| Compound | Space group | System | Theory | Remark | Result | measured |
|---|---|---|---|---|---|---|
| Au3In2Ag | C2/m | at 6 GPa | rev-vdW-DF2 | - | average volume per atom 18.5 A^3/atom | - |
| RuPdSi4 | R-3m | - | DFT-PBE | - | length of lattice vector a 3.893 Å; unit-cell parameter c 42.99 Å; density 5.647 g/cc; mean nearest-neighbour distance 2.452 Å; d_min(Si–first shell) 2.402 Å; longest Si bond length in the first coordination shell 2.688 Å | - |
| TaNbSb2O10 | Pm, no. 6 | - | SevenNet-l3i5 (machine-learned potential) | - | average volume per atom 14.2 A^3/atom | - |
| Co3Cu | P-3m1, no. 164 | - | MEAM (force field) | - | K0 186 GPa | - |
| Ti4V2CN | P-3m1 | - | DFT-PBE | - | average volume per atom 13.2 A^3/atom | - |
| Na2Bi2S3Se | Imm2, no. 44 | - | DFT (LDA) | - | average volume per atom 23.1 A^3/atom | - |
| YPt2CdP | P4/nmm, no. 129 | in the unit cell of YPt2InP | DFT-PBEsol | - | electronic density of states near the Fermi level (within about 0.2 eV) 0.464 states/eV per atom | - |
| ScNiBi | F-43m, no. 216 | in the unit cell of ScNiSb | DFT (LDA) | - | largest on-site spin moment 0.000 Bohr magnetons | - |
| Hf3ZrC2N2 | I4/mmm, no. 139 | biaxially strained by -2.25% in the (001) plane, cell otherwise fixed | DFT-r2SCAN | - | electronic density of states near the Fermi level (within about 0.2 eV) 0.202 states/eV per atom; E_strained − E_unstrained 28.70 meV atom⁻¹; average in-plane stress (σxx + σyy)/2 (tensile > 0) -17.70 GPa | - |
| TiWN2 | P-6m2, no. 187 | ordering with P-6m2 symmetry, 25% of pairs unlike | DFT-r2SCAN | - | length of lattice vector a 2.862 Å; unit-cell parameter c 16.86 Å; density 10.82 g/cc; mean nearest-neighbour distance 2.152 Å | - |
| HfZrTi2Se8 | Pmm2, no. 25 | sheared by +1.8% between the [100] and [010] axes | HSEsol | - | theoretical Eg^dir 0.653 eV | - |
| Mn3Sn | P63/mmc, no. 194 | moments aligned ferromagnetically | DFT-PBEsol | - | average volume per atom 13.2 A^3/atom | - |
| Pt3Fe | Pm-3m, no. 221 | in the unit cell of Ni3Fe | DFT-PBE | - | net magnetic moment μ 0.82 μ_B/atom | unstrained Pt3Fe (disordered fcc, Fm-3m): saturation moment per atom = 1 μB (disordered by cold working, low temperature) |
| GaBN2 | R3m, no. 160 | - | mBJ | - | electron band mass 0.49 m₀ | - |
| Hf2ZrTi2N5 | Imm2 | -1.6% biaxial strain in the (100) plane | DFT-r2SCAN | - | length of lattice vector a 3.171 Å; b 4.369 Å; unit-cell parameter c 15.43 Å; density 9.540 g/cc; mean nearest-neighbour distance 2.183 Å; d_min(Ti–first shell) 2.181 Å | - |
| Mn | Im-3m, no. 229 | - | optB88-vdW | not the ground state | electronic density of states near the Fermi level (within about 0.2 eV) 2.085 states/eV per atom; Fermi-surface average of vF 2.791 10⁵ m/s; near-EF spin polarization 39.76 %; arithmetic mean of the Voigt and Reuss shear moduli 42.45 GPa; modulus of elasticity (Hill average) 120.2 GPa; elastic tensor component C11 241.9 GPa | Mn (I-43m): shear modulus = 76 GPa, Young's modulus = 191 GPa (293 K, annealed) |